Calculated properties

Formula & Symmetry & Theory & Reflectance (λ = 450 nm) [%] & Reflectance (λ = 550 nm) [%] & Reflectance (λ = 633 nm) [%] & Reflectance (λ = 650 nm) [%] \\
\hline
Sc4Ni3Ga16 & P4/mmm & r²SCAN & 62 & 59 & 60 & 60 \\
H$_3$IrLu & Cmcm & r²SCAN & 35 & 47 & 50 & 50 \\
CuNiSn$_4$ & P4/mmm & r²SCAN & 64 & 70 & 73 & 73 \\
Ge$_4$PtRh$_3$Y$_2$ & P$\bar{4}$m2 & r²SCAN & 42 & 47 & 55 & 56 \\
SrCoGa & P4/nmm & r2SCAN+rVV10 & 43 & 50 & 55 & 54 \\
P$_2$Pt$_5$Sr & Immm & r²SCAN & 44 & 43 & 47 & 47 \\
Rh$_9$V$_2$W & R$\bar{3}$m & r²SCAN & 73 & 72 & 70 & 70 \\
AgGa$_2$Y$_3$ & P4/mmm & r²SCAN & 61 & 60 & 59 & 59 \\
B$_2$Hf$_3$Ru$_5$ & P4/mbm & r²SCAN & 54 & 49 & 46 & 46 \\
Ag$_2$MgZn$_2$ & C2/m & r²SCAN & 76 & 73 & 72 & 72 \\
Ag$_7$Ga$_2$Zn$_2$ & Imm2 & r²SCAN & 64 & 69 & 78 & 79 \\
Au$_{11}$CaGe & C2/m & r²SCAN & 51 & 64 & 68 & 69 \\
AlMg$_{15}$ & P$\bar{6}$m2 & r²SCAN & 91 & 91 & 90 & 91 \\
Ag$_3$O & P$\bar{3}$1m & r²SCAN & 43 & 39 & 39 & 39 \\
La3Pd4Ge4 & Immm & r²SCAN & 38 & 37 & 42 & 44 \\
Ag$_3$Al$_4$Ba$_2$In & P$\bar{4}$m2 & r²SCAN & 48 & 57 & 62 & 62 \\
Al$_2$CoFe & P4/mmm & r²SCAN & 42 & 45 & 52 & 52 \\
Ru$_2$VZn & Cmcm & r²SCAN & 67 & 65 & 65 & 64 \\
Zr2InS & R3m & r²SCAN & 52 & 55 & 55 & 55 \\
Au$_7$Ga$_5$ & P$\bar{1}$ & r²SCAN & 65 & 72 & 73 & 73 \\
AsLa$_4$PTe$_2$ & P2/m & r2SCAN+rVV10 & 28 & 27 & 21 & 19 \\
MgAg9In2 & P4/mmm & r²SCAN & 59 & 84 & 88 & 88 \\
PrCu3Ru4O12 & Im-3 & r2SCAN+U & 28 & 24 & 18 & 17 \\
As$_2$Se & P$\bar{3}$m1 & r2SCAN+rVV10 & 63 & 58 & 57 & 56 \\
Ca$_4$In$_2$O & I4$_1$/amd & r²SCAN & 49 & 51 & 52 & 52 \\
MoV$_2$ & I4/mmm & r²SCAN & 57 & 60 & 60 & 61 \\
In$_4$Mg$_3$Sr & P4/mmm & r²SCAN & 72 & 73 & 80 & 81 \\
Ag$_2$CaSn$_2$ & C2/m & r²SCAN & 49 & 44 & 42 & 41 \\
Ca$_2$MgPd & P4/mmm & r²SCAN & 53 & 63 & 74 & 75 \\
HfSnTi$_2$ & P4/mmm & r²SCAN & 46 & 50 & 55 & 57 \\
Tm2Ni2Sn & P4/mbm & r²SCAN & 51 & 55 & 57 & 57 \\
AsBaRu & P4/nmm & r2SCAN+rVV10 & 38 & 32 & 41 & 43 \\